Computed values

According to SevenNet-l3i5+D3(BJ) (machine-learned potential), InBrCl2 (P1, No. 1) has a maximum zone-centre phonon frequency ω_max of the modelled cell of 254.3 cm^-1 and an excess enthalpy over a mechanical mixture of C2/m InCl3 and C2/m InBr3 of 2.349 meV/atom.

According to PET-OMat-S (machine-learned potential), Sc2Rh2TeS (P-4m2, No. 115) has a maximum zone-centre phonon frequency ω_max of the modelled cell of 275.6 cm^-1 and an excess enthalpy over a mechanical mixture of F-43m ScRhTe and F-43m ScRhS of 41.08 meV/atom.

According to MACE-MPA-0 (machine-learned potential), CoCu3 (C2/m, No. 12) has a maximum zone-centre phonon frequency ω_max of the modelled cell of 244.9 cm^-1.

According to r2SCAN, NbVCl6 (I4/mmm, No. 139) (remark: not the ground state) has a maximum zone-centre phonon frequency ω_max of the modelled cell of 393.1 cm^-1 and a highest spin moment of any atom of 2.431 μ_B.

According to PBEsol, MnTe (Cmc21, No. 36) (+2.4% uniaxial strain along [100]) has a maximum zone-centre phonon frequency ω_max of the modelled cell of 199.8 cm^-1 and a highest spin moment of any atom of 4.134 μ_B. Experimentally, unstrained MnTe (NiAs type, P63/mmc) has an ordered moment of 5 μB (for Mn).

At the PBEsol level, ordered Cs0.5Rb1.5Se (P-4m2, No. 115) shows a maximum zone-centre phonon frequency ω_max of the modelled cell of 107.0 cm^-1.

At the EAM (force field) level, L12 PtAu3 (Pm-3m) shows a maximum zone-centre phonon frequency ω_max of the modelled cell of 139.5 cm^-1.

According to r2SCAN, Cs3LaSc2S6 (Cm) has a maximum zone-centre phonon frequency ω_max of the modelled cell of 289.0 cm^-1 and an excess enthalpy over a mechanical mixture of R3m CsScS2 and R3m CsLaS2 of 20.66 meV/atom.

At the LDA level, AgHg2InSe2S2 (Fmm2) shows a maximum zone-centre phonon frequency ω_max of the modelled cell of 297.4 cm^-1 and an excess enthalpy over a mechanical mixture of I-42m AgHg2InS4 and I-42m AgHg2InSe4 of 3.531 meV/atom.

According to EAM (force field), Ti3Ag (Pm-3n, No. 223) has a maximum zone-centre phonon frequency ω_max of the modelled cell of 371.3 cm^-1.

According to r2SCAN, BaCu2O3 (Cmmm) (remark: doubtful: differences from other cells or methods may come from unequal k-meshes, smearings or other settings) has a maximum zone-centre phonon frequency ω_max of the modelled cell of 604.1 cm^-1.

According to PET-OMat-S (machine-learned potential), Cs3Rb3ZnHg2Te3 (Imm2, No. 44) has a maximum zone-centre phonon frequency ω_max of the modelled cell of 73.08 cm^-1 and an excess enthalpy over a mechanical mixture of F-43m CsRbHgTe and F-43m CsRbZnTe of -0.212 meV/atom.